DFT results

According to r2SCAN meta-GGA, amorphous Zr₂Al₂O₇ with one added Ag atom (q = +1, average of the lowest-energy sites of the cells) (remark: a learned potential made the glass) has a Bader charge on the Ag atom of 0.64 e and a spin moment of the whole cell (N↑ − N↓) of 0.0 μ_B.
At the r2SCAN meta-GGA level, Ag migration by the interstitial mechanism in Ta5N6 (space group P63/mcm) shows a Bader charge of Ag in the lowest-energy configuration of 0.58 e, a μ(Ag) in the lowest-energy state of 0 μ_B, a defect-induced volume change upon relaxation, lowest-energy state of 11.2 Å^3 and a minimum Ag-N distance in the ground state of 2.28 Å.
According to r2SCAN meta-GGA, one excess Ag atom in organosilicate low-k dielectric (SiCOH) with 1/4 of bridges as CH₂ (charge state q = +1, arithmetic mean over cells) (remark: the glass is a bond-switching model) has a Bader charge of Ag at the highest-energy point of the migration path of 0.72 e, a total magnetic moment at the transition state of migration of 0.0 μ_B, a first-neighbor distance of Ag at the saddle point for migration of 2.12 Å and a saddle-point strain energy of the amorphous network during migration of 0.49 eV.
At the r2SCAN meta-GGA level, Ag on Cd's site next to In on Cd's site in zinc-blende CdTe (space group F-43m) (charge 0, atom: Ag with 4 Te at 2.78 to 2.82 Å, part of the defect) shows a ground-state Bader charge of Ag of 0.14 e.
At the r2SCAN meta-GGA level, Ag diffusion via vacancies in ZrC (space group Fm-3m, no. 225) (replacing zirconium, with a zirconium-site vacancy as its partner) shows a Bader charge of Ag in the lowest-energy configuration of 0.05 e, a μ(Ag) in the lowest-energy state of 0 μ_B, a defect-induced volume change upon relaxation, lowest-energy state of -1.4 Å^3 and a minimum Ag-C distance in the ground state of 2.37 Å.
According to r2SCAN meta-GGA, B-site Ag in HfB₂ (space group P6/mmm, no. 191) has a Bader charge on Ag of -1.15 e, a μ(Ag) of 0 μ_B, a V_rel of 16.9 Å^3, a nearest Ag–B separation of 2.05 Å and a nearest Ag–Hf separation of 2.62 Å.